Formula  System  Method  Remark  Result
amorphous HfO2 with 6.7 OH per 100 Å² of surface  reaction [C6H6N]* + HfCp(OMe)3 → OMe* + [C6H6N]Hf(C5H5)(OMe)2 (HfCp(OMe)3 = (cyclopentadienyl)trimethoxohafnium) at a full inhibitor layer of aniline (bound by aniline + OH* → C6H6N* + H2O; 4.2 per nm²), surface cell area 1.19 nm²  rev-vdW-DF2//r2SCAN+rVV10  not checked against measurements; one patch of a glass that a learned potential made  transition-state energy (relative to the separated reactants) 1.19 eV; activation barrier (from the adsorbed state) 1.78 eV; reaction energy (from the separated reactants to the adsorbed products) -0.71 eV; reaction energy (from the separated reactants to the separated products) -0.06 eV
wurtzite-type CoO(0001) surface with a bridging OH coverage of 5.7 nm⁻² (model of the native oxide of Co)  reaction MoCl5 → MoCl4* + Cl* at a full inhibitor layer of 3-hexyne (bound by hexyne + H* → C6H11*; 2.8 per nm²), less one molecule per cell,, surface cell area 1.40 nm²  optB88-vdW//r2SCAN+rVV10  not checked against measurements; this method nearly closes the oxide's gap  transition-state energy (relative to the separated reactants) -2.78 eV; activation barrier (from the adsorbed state) 0.03 eV; shift of the transition-state energy by the inhibitor (inhibited less uninhibited surface, each at its best site) 1.18 eV
clean Cu(111)  reaction HfCl4 → HfCl3* + Cl* at a full inhibitor layer of thiophene (bound by thiophene → C4H3S* + ½ H2; 4.7 per nm²), surface cell area 1.48 nm²  r2SCAN+rVV10  not checked against measurements; the inhibitors move aside, over an unknown barrier  transition-state energy (relative to the separated reactants) 0.70 eV; activation barrier (from the adsorbed state) 1.25 eV; shift of the transition-state energy by the inhibitor (inhibited less uninhibited surface, each at its best site) 1.81 eV; reaction energy (from the separated reactants to the adsorbed products) 0.59 eV
clean Mo(110)  reaction [C6H6N]* + Si(OH)(OtBu)3 → OH* + [C6H6N]Si(OtBu)3* (Si(OH)(OtBu)3 = tris(tert-butoxy)(hydroxy)silane) at a full inhibitor layer of aniline (bound by aniline → C6H6N* + ½ H2; 2.6 per nm²), less one molecule per cell,, surface cell area 1.54 nm²  optB88-vdW//r2SCAN+rVV10  not checked against measurements  transition-state energy (relative to the separated reactants) -0.13 eV; activation barrier (from the adsorbed state) 1.45 eV; reaction energy (from the separated reactants to the adsorbed products) -1.35 eV
pristine TiN(100)  reaction [C5H7O2]* + Zr(NMe2)4 → NMe2* + [C5H7O2]Zr(NMe2)3* (Zr(NMe2)4 = tetrakis(dimethylamido)zirconium) at a full inhibitor layer of acetylacetone (enol) (bound by Hacac → C5H7O2* + ½ H2; 3.4 per nm²), less one molecule per cell,, surface cell area 1.78 nm²  r2SCAN+rVV10  not checked against measurements; the top may be a constrained point on the way into the layer  transition-state energy (relative to the separated reactants) 0.86 eV
clean W(110)  reaction [C5H7O2]* + WF6 → F* + [C5H7O2]WF5* at a full inhibitor layer of acetylacetone (enol) (bound by Hacac → C5H7O2* + ½ H2; 2.7 per nm²), surface cell area 1.48 nm²  r2SCAN+rVV10  not checked against measurements  transition-state energy (relative to the separated reactants) 0.62 eV; reaction energy (from the separated reactants to the adsorbed products) -0.16 eV
OH-terminated α-cristobalite SiO2(101) (single silanols, 4.9 OH/nm²)  reaction O-H* + HfCl4 → O-HfCl3* + HCl at a full inhibitor layer of (dimethylamino)trimethylsilane (bound by SiMe3(NMe2) + H* → SiC3H9* + C2H7N; 2.5 per nm²), less one molecule per cell,, surface cell area 1.63 nm²  ωB97M-V//r2SCAN+rVV10  not checked against measurements; from a constrained structure, not a true saddle  transition-state energy (relative to the separated reactants) -0.61 eV; activation barrier (from the adsorbed state) 0.61 eV; shift of the transition-state energy by the inhibitor (inhibited less uninhibited surface, each at its best site) 0.11 eV
bare Ru(0001)  reaction HfCl4 → HfCl3* + Cl* at a full inhibitor layer of acetone (bound by acetone → C3H5O* + ½ H2; 4.4 per nm²), less one molecule per cell,, 1.57 nm² cell  rev-vdW-DF2//r2SCAN+rVV10  not checked against measurements; from a constrained structure, not a true saddle; the inhibitors move aside, over an unknown barrier  transition-state energy (relative to the separated reactants) -1.17 eV; shift of the transition-state energy by the inhibitor (inhibited less uninhibited surface, each at its best site) 1.15 eV